We ran DFT (PBE) on orthorhombic gadolinium scandate (GdScO3) [Pnma, orthorhombic] and found that its longest Gd–neighbour distance in the first coordination sphere is 2.897 Å. When orthorhombic GdGa [Cmcm, orthorhombic] ((001)-plane biaxial strain: +1%) is calculated with DFT (PBEsol), the longest Gd–neighbour distance in the first coordination sphere is 3.192 Å and the ε_zz (z normal to the (001) plane) is -0.816 %.